DFT results

| Crystal | Case | Functional | Bader charge of the N atom in charge state +5 [e] | Bader charge of the N atom in charge state +3 [e] | Bader charge of the N atom in charge state +2 [e] | Bader charge of the N atom in charge state 0 [e] | Bader charge of the N atom in charge state -1 [e] |
|---|---|---|---|---|---|---|---|
| rhombohedral BaTiO3 | N_i | DFT (r2SCAN) | 0.83 | 0.42 | 0.13 | -0.49 | -0.80 |